Computed values

Crystal; System; Functional; Remark; Solution energy (taking up bixbyite Sc2O3 and giving off rutile TiO2) [eV per Sc]
a free-standing (110) film of 6 cation layers cut from rutile (P42/mnm) TiO2; 2×1 cell, bare, doped with 2 Sc for Ti and 1 O vacancy per 38 Å² cell, dopants in the second cation layer; one-shot HSE06 on r2SCAN+rVV10 orbitals and geometries; not checked against measurements; 0.795